We ran HSE12s on LiBi₂NbO₆ (R3, rhombohedral) (R3 site ordering, fraction of unlike pairs = 71%) (remark: doubtful: a label or description may not fit the structure that was computed) and found that its calculated band gap is 4.2 eV. We ran LDA on ferroelectric orthorhombic HfO₂ and found that its calculated band gap is 4.4 eV. Experimentally, HfO2 (phase not stated) has a band gap of 5.8 eV (approximate value). We ran BEEF-vdW on CCl3F3Pb (C2/m) and found that its calculated band gap is 2.6 eV. We ran LDA on Bi2SbGaS6 (R3m) (at 1.5 GPa) (remark: doubtful: the gap is so narrow that the bands may be crossed or inverted) and found that its calculated band gap is 0.0 eV. We ran GW (G0W0 from PBEsol) on InBrF (C2/m, monoclinic) and found that its calculated band gap is 3.5 eV. We ran HSE on K₂Li₄LuScSb₄ (C2/m, monoclinic) and found that its calculated band gap is 1.0 eV. When CuFeBr₂I₂ (P1, triclinic) (ε_biax = -1% in the (010) plane) is calculated with HSE, the calculated band gap is 2.0 eV. When Ti₂Nb₅ (C2/m, monoclinic) (at the lattice parameters of Ti₂Mo₅) is calculated with HSE, the calculated band gap is 0.0 eV. We ran vdW-DF3-opt2 on HfCuIr₂Co₂Al₂ (P4̄m2, tetragonal) (ε_biax = -1.5% in the (001) plane) and found that its calculated band gap is 0.0 eV. When V₂Pt₂Se₅Te₃ (P3m1, trigonal) is calculated with optB88-vdW, the calculated band gap is 0.0 eV. We ran TM on CaZnOS (P6₃mc, hexagonal) and found that its calculated band gap is 2.9 eV. Measurements on CaZnOS (P63mc) find a band gap of 3.7 eV (hexagonal). When FeNi₃ (I4/mmm, tetragonal) is calculated with HSEsol, the calculated band gap is 0.0 eV.